With r2SCAN, we obtain for TiMoN (P3m1) an electronic DOS in a window of about ±0.4 eV centered on the Fermi energy of 0.447 states/eV per atom.

Experiment gives bulk BaS2Sn (monoclinic, P21/c) a band gap of 2.4 eV. Calculations on the (010) BaS2Sn surface (P2_1/c) (slab thickness = 6.2 Å) with r2SCAN yield a theoretical band-gap energy of 2.5 eV.

With PBE, we obtain for the (010) Mo2Ti surface (Fmmm) (slab thickness = 6.9 Å) a surface formation energy of 2.5 J/m^2.

With revPBE, we obtain for CaCu4Pt (P-6m2) a volume per atom of 16 A^3/atom.

With AM05, we obtain for the (110) c-BP surface (slab thickness = 11.2 Å) an ionization potential of 5.4 eV.

With PBE, we obtain for substitutional Sn on the Ga site in GaN2Sc (R-3m) (1 in every 7 substituted) a length of lattice vector a of 3.148 angstrom, a unit cell dimension c of 15.19 angstrom, an average of the 6 shortest interatomic distances from the doping site of 2.207 angstrom and a lattice volume change on a per-atom basis of 1.974 %.

With PBE, we obtain for a neutral C interstitial in NbC (I4/mmm) (under +1.6% of biaxial strain in the (001) plane, 32-atom cell, Nb-rich) a ΔE_f of 5.5 eV.

With PBEsol, we obtain for GeScBiTe4 (I-4m2) a volume per atom of 31 A^3/atom.

With LDA, we obtain for the (11-20) surface of Ca2PI (R-3m) (8.6 Å film) an electron affinity χ of 2.7 eV.

With PBE, we obtain for the (11-20) surface of MnFeTe2 (P-3m1) (4.1 Å film) (remark: doubtful) an electronic DOS in a window of about ±0.2 eV centered on the Fermi energy of 0.987 states/eV per atom and a DOS spin polarization near E_F of -6.78 %.

Calculations on the (100) Ag2As2Sr surface (P4/nmm) (slab thickness = 4.4 Å) with PBEsol yield an electronic DOS in a window of about ±0.2 eV centered on the Fermi energy of 0.478 states/eV per atom.

With MACE-MPA-0 (machine-learned potential), we obtain for N4Nb3Ta (P-6m2) a G_VRH of 181.8 GPa, a polycrystalline Young's modulus (Hill) of 464.1 GPa, a c11 of 612.4 GPa, a c12 of 214.2 GPa, a c13 of 226.6 GPa and a c33 of 561.1 GPa.

Calculations on the (101) As2Fe2Rb surface (I4/mmm) (slab thickness = 10.7 Å) with PBEsol (remark: doubtful) yield a vacuum work function of 3.9 eV.

Calculations on Ni2GeSi (P21) with PBE yield a volume per atom of 12 A^3/atom.

Calculations on the (11-20) Ge2Se3Sn surface (P3m1) (slab thickness = 6.0 Å) with PBE yield an electron affinity χ of 4.1 eV.

Calculations on the (100) surface of InAl2SbAs2 (Imm2) (4.2 Å film) with LDA yield an electron affinity χ of 3.8 eV.

Calculations on the (11-20) Hf2NP surface (R-3m) (slab thickness = 5.1 Å) with PET-OMat-S (machine-learned potential) yield a surface formation energy of 1.6 J/m^2.

Calculations on substitutional Sn on the Al site in AlCdInO4 (R3m) (1 in every 4 substituted) with revPBE (remark: doubtful: it includes the strain energy of another functional's geometry) yield a substitutional energy of 3.7 eV.

Calculations on substitutional Hg on the Al site in AlIn2N3 (P3m1) (1 in every 4 substituted) with PBEsol yield a substitutional energy of 5.3 eV.

Calculations on a neutral Si vacancy defect (next to 5 Si and 5 W) in Ge2Si4W3 (Fmm2) (27-atom supercell) with rSCAN yield an electronic DOS in a window of about ±0.4 eV centered on the Fermi energy of 0.323 states/eV per atom.

With PBE, we obtain for neutral B in an interstitial position in P2Ta (I4/mmm) (27-atom supercell) a largest displacement of a host atom of 0.207 angstrom.

In the lab, O4SiZr (amorphous) shows a band gap of 6.0 eV. Calculations on reidite (O4SiZr) (I4_1/a) with rev-vdW-DF2 yield a theoretical band-gap energy of 4.1 eV.

With PBE+D3(BJ), we obtain for an ultrathin sheet of BrHg2P (R3m) (1-layer slab) a ΔE_f of 0.0 eV/atom.

Calculations on CdHgSeTe (P3m1) with PBEsol yield a volume per atom of 32 A^3/atom.